Calculated properties

- Si (space group Fd-3m), ordered alloy with Sb on 1 of 16 Si sites, neutral Si15Sb cell of symmetry F-43m, in shear on (111) along [11-2], other stresses relaxed: PBEsol τ_true(γ = 21%) 4.99 GPa, τ_true(γ = 24.5%) 5.37 GPa, τ_true(γ = 28%) 5.56 GPa, τ_true(γ = 31.5%) 5.57 GPa, τ_true(γ = 35%) 5.41 GPa
- AlN (space group #186), wurtzite structure, under a constant hydrostatic pressure of 4 GPa, in shear on (0001) along [1-100], other stresses relaxed, stress and strain counted from the hydrostatic state: PBEsol τ_true(γ = 21%) 17.1 GPa, τ_true(γ = 24.5%) 18.0 GPa, τ_true(γ = 28%) 18.2 GPa, τ_true(γ = 31.5%) 17.5 GPa